Q: What does HSE06 give for Cu7 K1 S4 (space group P1, no. 1)?
A: The calculated smallest direct band-gap energy Eg,dir is 1.46 eV.

Task: estimate the HSE06 result for Al3 C4 Sc1 Si1 (space group P3m1, no. 156).
Answer: calculated smallest direct band-gap energy Eg,dir 2.73 eV

Task: estimate the HSE06 result for O3 Pd1 Sr2 (space group Immm, no. 71).
Answer: calculated smallest direct band-gap energy Eg,dir 2.29 eV and calculated E_gap with SO coupling 2.04 eV

Q: What does HSE06 give for SrHf(BO3)2 (space group R-3c)?
A: The calculated smallest direct band-gap energy Eg,dir is 7.22 eV.

Q: What does HSE06 give for Cl1 Ga1 H2 O2 (space group C2/c, no. 15)?
A: The calculated smallest direct band-gap energy Eg,dir is 6.18 eV and the calculated E_gap with SO coupling is 6.11 eV.

Measurements on LiBiO3 (Pccn) find an optical gap of 1.8 eV (diffuse reflectance).
Task: estimate the HSE06 result for LiBiO3 (space group R-3).
Answer: calculated smallest direct band-gap energy Eg,dir 2.88 eV

Task: estimate the HSE06+D3 result for Cs2 Ge1 Mg1 Te4 (space group I-42m, no. 121).
Answer: calculated smallest direct band-gap energy Eg,dir 1.94 eV, calculated E_gap with SO coupling 1.22 eV, theoretical density 5.13 g cm⁻³ and decomposition energy (negative if stable) -5 meV atom⁻¹

Task: estimate the HSE06 result for Gd3 N1 O5 Zr1 (space group Cmc21, no. 36).
Answer: calculated smallest direct band-gap energy Eg,dir 4.57 eV, calculated E_gap with SO coupling 4.46 eV, theoretical density 7.32 g cm⁻³ and decomposition energy (negative if stable) 123 meV atom⁻¹

Measurements on In2Se3 (P61) find a band gap of 1.81 eV (γ).
Q: What does HSE06 give for γ-In2Se3 (space group P61)?
A: The calculated smallest direct band-gap energy Eg,dir is 1.95 eV and the calculated E_gap with SO coupling is 1.86 eV.

Task: estimate the r²SCAN+rVV10 result for Cl6 Ge2 H7 N1 O1 (space group R3, no. 146).
Answer: calculated smallest direct band-gap energy Eg,dir 3.68 eV

Q: What does HSE06 give for Bi2 La4 O9 (space group P1, no. 1)?
A: The calculated smallest direct band-gap energy Eg,dir is 3.83 eV.

Q: What does HSE06 give for SbAsO4 (space group P21/m)?
A: The calculated smallest direct band-gap energy Eg,dir is 4.94 eV and the calculated E_gap with SO coupling is 4.66 eV.